DFT results

Task: estimate the HSE06 hybrid DFT result for the (11$\bar{2}$0) Co$_{3}$Ni surface (R$\bar{3}$m) (3.7 Å thick).
Answer: calculated energy gap 0.00 eV

Q: What does HSE06+D3(BJ) give for V$_{4}$O$_{9}$N (P1) (closely spaced dopants)?
A: The calculated maximum gap around the Fermi energy is 2.796 eV, the calculated gap between the highest occupied and lowest unoccupied levels is 2.796 eV, the total magnetic moment per cell is 2 μ_B and the max. atomic spin moment m$_{s}$ is 1.344 μ_B.